Compound, Space group, Functional, Result
orthorhombic BaSrZnO₃, "Cmcm, no. 63", DFT-r2SCAN, electron m* (∥ a) 0.37 m_0; effective electron mass in the c direction 0.39 m_0; electron effective mass along [010] 0.55 m_0
monoclinic Ca₃Ce₂HfP₆, "C2/m, no. 12", DFT-r2SCAN, conduction-band effective mass at 16° from the normal to the (001) plane 2.1 m_0; electron effective mass along [010] 3.1 m_0; me* at 16° from a 3.8 m_0
kotoite-type Ni₃(BO₃)₂, -, r2SCAN+U, electron effective mass along [010] 6.8 m_0
orthorhombic CaB₂S₄, "Pbcn, no. 60", DFT-r2SCAN, electron m* (∥ a) 1.0 m_0; electron effective mass along [010] 1.1 m_0; effective electron mass in the c direction 3.7 m_0
monoclinic CsRh₅S₈, "C2/m, no. 12", DFT-r2SCAN, electron effective mass me* at 21° to [101] 0.99 m_0; electron effective mass along [010] 1.5 m_0; electron effective mass me* at 19° to [101̄] 38 m_0
Rb5AuH4, C2/m, r2SCAN+rVV10, electron effective mass along [010] 0.28 m_0; electron effective mass me* at 19° to [101] 0.71 m_0; electron effective mass along [101̄] 0.90 m_0
rhombohedral Cr₂(SO₄)₃, "R3̄, no. 148", r2SCAN+U, mn* parallel to the (001) plane 4.7 m_0; effective electron mass in the c direction 3.8 m_0
monoclinic C₁₂H₉ClN₄O₆, "P2₁, no. 4", r2SCAN+rVV10, electron effective mass along [010] 6.0 m_0; conduction-band effective mass at 5° from the normal to the (001) plane 10 m_0; me* at 5° from a 32 m_0